Crystal	Case	Functional	Remark	O 1s core-level binding energy shift relative to the O average in the defect-free film [eV]
non-crystalline InGaZnO4 formed by cooling at 270 kelvin per picosecond	O atom (neighbours Zn at 1.93 Å (which has 4 O), Zn at 2.09 Å (4 O), In at 2.18 Å (4 O), In at 2.23 Å (6 O); 3.15 Å from the defect) at an O vacancy (charge 0; the missing O was bonded to 2 In and 1 Ga; nearest metals In at 1.7 Å, In at 1.8 Å, Ga at 2.4 Å, Ga at 3.5 Å and In at 3.7 Å)	r²SCAN ΔSCF	not checked against measurements; a learned potential made the glass; includes a lasting rearrangement of the glass	-0.14